Calculated properties

We ran r2SCAN on HSE06 geometries on W_Al in AlN (charge +2, spin 1/2, about Cs symmetry, nucleus: Al with 4 N at 1.85 to 1.99 Å, 3.05 Å from the atom with the most spin, mean of 2 alike) and found that its ²⁷Al nuclear quadrupole coupling constant (NQCC) is 11.7 MHz and its atomic spin population (Voronoi partitioning) is 0.003 electrons. When the reaction Sc(acac)3* → Sc(acac)2* + acac* on Al/Sc-terminated Al3Sc(111) precovered with 3.4 C2H5 per nm² (2.03 nm² cell, acac: acetylacetonate) is calculated with harmonic transition-state theory on r2SCAN+rVV10//rev-vdW-DF2 (remark: the same calculation in rev-vdW-DF2 missed its lab check on clean surfaces' barriers; the layer rearranges into a higher form than its reference, and a lower one may exist; DFT didn't follow the whole path; may be too fast, as any rise to the separated fragments isn't counted), the log10(k1/s⁻¹), forward step, T = 200 °C is 4.1, the log10(k1/s⁻¹), forward step, T = 300 °C is 5.8 and the log10(k1/s⁻¹), forward step, T = 400 °C is 6.9. We ran hybrid DFT (HSE06) on a Ti_Hf-H_i pair in o-HfO2 (space group Pca21) (charge 0, spin 1/2, about C1 symmetry, nucleus: Ti with 7 O at 2.08 to 2.34 Å and 1 H at 2.30 Å, part of the defect and with the most spin) (remark: the electron may be partly the host's own) and found that its atomic spin population (Voronoi partitioning) is 0.906 electrons, its PAW-sphere s spin population of the atom is 0.005 electrons, its net p-electron spin within the atom's projector augmented-wave sphere is 0.007 electrons and its atomic d spin population ρd (PAW sphere) is 0.879 electrons. When an In atom (bonded to 5 O; to 6 O without the defect; 3.98 Å from the defect) at an O vacancy (charge 0; the missing O was bonded to 2 In and 1 Ga; nearest metals Ga at 1.5 Å, In at 1.9 Å, In at 2.4 Å, In at 3.2 Å and Ga at 3.3 Å) in non-crystalline In-Ga oxide of metal composition In:Ga = 2:1 is calculated with HSE06 on r2SCAN geometries (remark: such values missed their lab check, which had only other elements; a learned potential made the glass), the C_Q(¹¹⁵In) is 270 MHz.